Calculated properties

adsorbate-free Ta(110), surface Ta atom (bonded to 10 Ta, and to 6 C of the adsorbate; 0.2 Å above the adsorbate-free surface's top heavy atom) beside intact adsorbed aniline, at a coverage of 0.81/nm²; r2SCAN ΔSCF on r2SCAN+rVV10 geometries (remark: its lab check passed, but had no case like this); E_B(Ta 4f7/2) (E_F = 0, calibrated to one experimental line) 22.72 eV; XPS chemical shift of Ta 4f7/2 from the substrate component 1.15 eV; initial-state part of BE(Ta 4f7/2) − BE(substrate Ta 4f7/2) 1.06 eV; ΔBE_final(Ta 4f7/2) vs. substrate peak 0.09 eV